Simulation summary

A surface Hf atom (bonded to 6 O, and to F of the adsorbate; 3.3 Å below the adsorbate-free surface's top heavy atom; one of 2 alike) beside intact adsorbed TaF5 on amorphous HfO2 with 6.7 OH per nm² (coverage 0.84 per nm²) was studied in PBEsol ΔSCF on r2SCAN+rVV10 geometries (remark: its lab check passed, but had no case like this; one small patch, and a learned potential made the glass; its calibration, in a metal, may not carry over; less sure for a transition metal in a compound), where its Hf 4f7/2 binding energy (referenced to the vacuum level of the adsorbate-free surface, calibrated to one measured line) equals 20.42 eV. A Hf atom (in a molecule with no bond to the surface; bonded to O and 11 C) of intact adsorbed Hf(MeCp)2Me(OMe) on β-Si3N4(0001) with 6.0 NH2 and 6.0 NH per nm² (coverage 0.67 per nm²) was studied in HSE06 ΔSCF on r2SCAN+rVV10 geometries (remark: its lab check passed, but had no case like this; its calibration, in a metal, may not carry over; less sure for a transition metal in a compound), where its Hf 4f7/2 binding energy (referenced to the vacuum level of the adsorbate-free surface, calibrated to one measured line) equals 19.72 eV. Within r2SCAN ΔSCF on r2SCAN+rVV10 geometries, a Hf atom (bonded to 4 N, and to 2 N of the surface) of intact adsorbed Hf(NEtMe)4 on clean AlN(10-10) (θ = 0.59 nm⁻²) (remark: its lab check passed, but had no case like this; partly dissociated, with a bond stretched by over 18%; its calibration, in a metal, may not carry over; at best metastable, as a reacted form is lower; less sure for a transition metal in a compound) is found to have a Hf 4f7/2 binding energy (referenced to the vacuum level of the adsorbate-free surface, calibrated to one measured line) of 21.67 eV. Within r2SCAN ΔSCF on r2SCAN+rVV10 geometries, a Hf atom (bonded to 4 N, and to Si and Ni of the surface) of intact adsorbed Hf(NMe2)4 on clean NiSi(010) surface (indexed in Pnma with b as the shortest axis) (θ = 0.44 nm⁻²) (remark: its lab check passed, but had no case like this; the thin slab distorts; the surface is metastable, as it has a lower form; partly dissociated, with a bond stretched by over 18%; its calibration, in a metal, may not carry over; less sure for a transition metal in a compound) is found to have a Hf 4f7/2 BE (vs. EF, one-point calibration to experiment) of 15.91 eV. Within RPBE ΔSCF on r2SCAN+rVV10 geometries, a Hf atom (bonded to 4 O, and to Ru of the surface) of intact adsorbed Hf(OtBu)4 on bare Ru(0001) (coverage 0.63 per nm²) (remark: its lab check passed, but had no case like this; its calibration, in a metal, may not carry over; less sure for a transition metal in a compound) is found to have a Hf 4f7/2 BE (vs. EF, one-point calibration to experiment) of 15.23 eV.